a free-standing (100) film of 8 cation layers cut from anatase (I41/amd) TiO2, 2×1 cell, with 7 HF taken up on each face per 72 Å² cell | PBEsol on r²SCAN+rVV10 geometries (remark: not checked against measurements; some molecules are loosely bound and turn easily; sensitive to the arrangement of H) | absolute difference in E_vac between the top and bottom surfaces 0.00 eV
substrate-free ZrO2 film 8 cation layers thick, cut parallel to the (100) plane of the tetragonal P42/nmc crystal, planes indexed using lattice constants 3.6, 3.6, 5.2 Å, after adsorption of 3 HCl on each face of the 37 Å² cell | r²SCAN on r²SCAN+rVV10 geometries (remark: not checked against measurements; some molecules are loosely bound and turn easily; sensitive to the arrangement of H) | absolute difference in E_vac between the top and bottom surfaces 0.00 eV
freestanding (111)-oriented monoclinic Hf0.5Zr0.5O2 (P21/c) thin film with a thickness of 3 cation layers, Hf/Zr in alternate layers, double-sided adsorption, 4 H2O per side, cell area 49 Å² | r²SCAN+rVV10 (remark: not checked against measurements; sensitive to the arrangement of H) | absolute difference in E_vac between the top and bottom surfaces 0.11 eV | IP − IP_bare (each from the bulk valence band edge and averaged over both faces) -0.96 eV
freestanding (110)-oriented monoclinic HfO2 (P21/c) thin film with a thickness of 8 cation layers, O → NH substitution, 1 per 38 Å² on each side | PBEsol on r²SCAN+rVV10 geometries (remark: not checked against measurements; sensitive to the arrangement of H) | absolute difference in E_vac between the top and bottom surfaces 0.00 eV
a free-standing (10-10) film of 12 cation layers cut from α (corundum, R-3c) Al2O3, indexed on a 4.8 × 4.8 × 13.0 Å cell, with 3 × (O replaced by NH) on each face per 62 Å² cell | r²SCAN+rVV10 (remark: not checked against measurements; sensitive to the arrangement of H) | absolute difference in E_vac between the top and bottom surfaces 0.00 eV
freestanding (10-10)-oriented film of wurtzite ZnO (P63mc, 6 cation layers thick), 2×1 slab, coverage of 5 H2O per 34 Å² on each face | r²SCAN on r²SCAN+rVV10 geometries (remark: not checked against measurements; some molecules are loosely bound and turn easily; sensitive to the arrangement of H) | absolute difference in E_vac between the top and bottom surfaces 0.01 eV
c-CeO2(110) (fluorite, Fm-3m, free-standing slab, 8 cation layers), double-sided H2O adsorption, 6 per side per 42 Å² cell | LDA on r²SCAN+rVV10 geometries (remark: not checked against measurements; some molecules are loosely bound and turn easily; sensitive to the arrangement of H) | absolute difference in E_vac between the top and bottom surfaces 0.00 eV
substrate-free SnO2 film (tetragonal rutile, P42/mnm) with (101) orientation and 6 layers of cations, double-sided HF adsorption, 1 per side per 27 Å² cell | LDA on r²SCAN+rVV10 geometries (remark: not checked against measurements; sensitive to the arrangement of H) | absolute difference in E_vac between the top and bottom surfaces 0.00 eV